formula; space group; theory; NN Nb–C separation [Å]; NN Nb–Ge separation [Å]
Nb3GeC; Cmcm; DFT-r2SCAN; 2.16; 2.63